- orthorhombic AlSbO$_{4}$ (aluminum antimonate) (space group Cmmm, No. 65): TASK computed direct–fundamental bandgap difference (TASK) 0.00 eV
- BaTiSi3O9 (space group P-6c2): TASK computed direct–fundamental bandgap difference (TASK) 0.02 eV
- tetragonal Cu1 Li1 O1 (space group I4/mmm, No. 139): TASK computed direct–fundamental bandgap difference (TASK) 0.47 eV
- hexagonal potassium fluorogermanate (space group P6$_{3}$mc, No. 186): TASK computed direct–fundamental bandgap difference (TASK) 0.00 eV
- ferroelectric lithium tantalate: TASK computed direct–fundamental bandgap difference (TASK) 0.03 eV
- monoclinic Al1 Ga1 Se3 (space group Cc, No. 9): TASK computed direct–fundamental bandgap difference (TASK) 0.17 eV
- Ba2CaWO6 (space group Fm-3m): TASK computed direct–fundamental bandgap difference (TASK) 0.04 eV
- triclinic Mg4 N4 Ti1 (space group P$\bar{1}$, No. 2): TASK computed direct–fundamental bandgap difference (TASK) 0.18 eV